DFT results

| crystal | case | theory | remark | result |
|---|---|---|---|---|
| the reaction Ir(cyclo[C(CH2)CHCHCHCH])(cod)* → Ir(cod)* + cyclo[C(CH2)CHCHCHCH]* on Ir(111) | cod: 1,5-cyclooctadiene | RPBE//rev-vdW-DF2 | - | activation barrier from the adsorbed reactant 0.37 eV |
| decomposition of adsorbed SiIN(C(CH3)(NCH3))(CH3) to adsorbed SiN(C(CH3)(NCH3))(CH3) and an adsorbed iodine atom on Si-terminated MnP-type RhSi(011) (lattice parameters b < a < c) | - | RPBE//rev-vdW-DF2 | - | activation barrier from the adsorbed reactant 0.17 eV |
| reaction Ru(EtCp)2* → Ru(EtCp)* + (EtCp)* on Ru(0001) precovered with 7.5 O per nm² | 1.59 nm² cell | RPBE//rev-vdW-DF2 | DFT didn't follow the whole path; the reactant is unbound in this method, so this means little | activation barrier from the adsorbed reactant 1.73 eV |
| cleavage of hydrogen from surface-bound CH3CH2CH2CH3, with CH3CH2CH2CH2 and H both staying adsorbed, on C54-TiSi2(111) terminated by silicon | - | rev-vdW-DF2 | this method missed its lab check | activation barrier from the adsorbed reactant 1.44 eV; energy of the transition state relative to the gas-phase reactant 1.07 eV |
| surface dissociation step SiF3CH3* + * → SiF2CH3* + F* on Ni/Si-terminated NiSi(111) | - | rev-vdW-DF2 | this method missed its lab check | activation barrier from the adsorbed reactant 0.84 eV; energy of the transition state relative to the gas-phase reactant 0.53 eV |
| reaction MoHCp(CO)* → MoH(CO)* + (Cp)* on Mo(110) | - | RPBE//rev-vdW-DF2 | the barrier may be too low, as DFT didn't follow the whole path; a much lower path may exist | activation barrier from the adsorbed reactant 2.10 eV |
| surface reaction cyclo[CH(SiH2)CHCHCHCH](ads) → cyclo[CH(SiH)CHCHCHCH](ads) + H(ads) on PtSi(011) (Si termination, b < a < c setting) | - | r2SCAN+rVV10//rev-vdW-DF2 | the same calculation in rev-vdW-DF2 missed its lab check; the barrier may be too low, as DFT didn't follow the whole path | activation barrier from the adsorbed reactant 0.78 eV |
| surface dissociation step Ir(CH2CHCH2)2* + * → Ir(CH2CHCH2)(CH2CHCH)* + H* on Al/Ir-terminated IrAl(110) | - | optB88-vdW//rev-vdW-DF2 | the same calculation in rev-vdW-DF2 missed its lab check; a bond is so stretched that an adsorbate may be little more than its pieces | activation barrier from the adsorbed reactant 0.14 eV |
| reaction Rh(EtCp)(chd)* → Rh(chd)* + (EtCp)* on Rh(211) | chd: 1,3-cyclohexadiene | r2SCAN+rVV10//rev-vdW-DF2 | the same calculation in rev-vdW-DF2 missed its lab check; DFT didn't follow the whole path; the saddle is mainly another motion than the bond's breaking; the slab's lower magnetic state isn't used | activation barrier from the adsorbed reactant 0.18 eV; energy of the transition state relative to the gas-phase reactant -4.06 eV |
| F atom transfer from adsorbed TaF5 to the Si-terminated TaSi2(10-12) surface, leaving TaF4* | - | RPBE//rev-vdW-DF2 | the barrier may be too low, as DFT didn't follow the whole path | activation barrier from the adsorbed reactant 0.64 eV; energy of the transition state relative to the gas-phase reactant 0.70 eV |
| decomposition of adsorbed SiH2CH3 to adsorbed CH3 and adsorbed SiH2 on Co/Si-terminated CoSi2(110) | - | optB88-vdW//rev-vdW-DF2 | the same calculation in rev-vdW-DF2 missed its lab check | activation barrier from the adsorbed reactant 1.18 eV |
| reaction Ta((CH3)3CN)(N(CH3)2)2(NH3)* → Ta((CH3)3CN)(HN(CH3)2)(N(CH3)2)(NH2)* on N-terminated ε-TaN(10-11) | - | r2SCAN+rVV10//rev-vdW-DF2 | the same calculation in rev-vdW-DF2 missed its lab check | activation barrier from the adsorbed reactant 0.80 eV |
| dissociation of W(N(CH3)2)2* into W(N(CH3)2)* and N(CH3)2* on W(110) | - | r2SCAN+rVV10//rev-vdW-DF2 | the same calculation in rev-vdW-DF2 missed its lab check | activation barrier from the adsorbed reactant 1.35 eV |
| the reaction SiHN(CH3)2* → N(CH3)2* + SiH* on Si-terminated NbSi2(10-12) | - | optB88-vdW//rev-vdW-DF2 | the same calculation in rev-vdW-DF2 missed its lab check; the barrier may be too low, as DFT didn't follow the whole path | activation barrier from the adsorbed reactant 0.28 eV |
| surface reaction Al(CH3CH(CH2)CH3)Cl2(ads) → Al(CH3CH(CH2)CH3)Cl(ads) + Cl(ads) on aluminum-terminated Al3Ta(110) | - | r2SCAN+rVV10//rev-vdW-DF2 | the same calculation in rev-vdW-DF2 missed its lab check | activation barrier from the adsorbed reactant 0.60 eV; energy of the transition state relative to the gas-phase reactant -1.68 eV |
| surface step CH3CHC(ads) → CH2CHC(ads) + H(ads) on CsCl-structured RuSi(110) with mixed Ru/Si termination | - | RPBE//rev-vdW-DF2 | - | activation barrier from the adsorbed reactant 1.53 eV |